- calcium iron carbide CaFe3C in Pm-3m: r2SCAN ΔH_f 0.37 eV/atom
- barium chromium chloride BaCrCl4 in I4/mcm: r²SCAN+rVV10 theoretical density 3.28 g/cm³, E_compound − E_competing phases 41 meV per atom, cohesion energy 4.07 eV/atom
- copper zinc oxide Cu2ZnO2 in P41212: r2SCAN theoretical density 6.20 g/cm³, E_compound − E_competing phases 54 meV per atom, cohesion energy 3.89 eV/atom
- CaMn7O12 in Im-3: PBEsol+DMFT at 600 K, paramagnetic largest DMFT instantaneous local moment m_inst along the spin quantisation axis 4.03 μ_B, largest long-lived local moment along one axis in paramagnetic DMFT 4.0 μ_B, DMFT spectral gap in the paramagnetic state 0.0 eV
- barium strontium hafnium oxide BaSrHf2O6 in I-42m: r²SCAN+rVV10 theoretical density 8.03 g/cm³, E_compound − E_competing phases 14 meV per atom, cohesion energy 7.17 eV/atom
- potassium barium platinum arsenide KBaPtAs in Pnma: r²SCAN+rVV10 calculated bandgap 0.00 eV
- intermetallic MnPd2Cu in Fm-3m: r2SCAN net magnetic moment μ 1.16 μB per atom
- lanthanum zirconium sulfide La2ZrS5 in Pbam: r²SCAN+rVV10 ΔH_f -2.29 eV/atom
- magnesium beryllium boride Mg5Be2B12 in R-3m: PBE ΔH_f -0.09 eV/atom
- intermetallic Ra2HgBi2 in Ibam: r²SCAN with spin-orbit coupling E_g (r2SCAN+SOC) 0.00 eV
- bismuth cobalt fluoride BiCoF6 in P-1: r²SCAN+U theoretical density 5.38 g/cm³, E_compound − E_competing phases 46 meV per atom
- aluminum titanium oxide AlTiO3 in R32: r2SCAN V/N 9.5 A^3/atom
- intermetallic Ni9Cu3Ga4 in Pm-3m: r2SCAN net magnetic moment μ 0.00 μB per atom
- B2 rubidium fluoride: PBE net magnetic moment μ 0.00 μB per atom
- olivine-type Ca2SiSe4: HSEsol net magnetic moment μ 0.00 μB per atom
- intermetallic YNi12 in I4/mmm: r2SCAN V/N 11.8 A^3/atom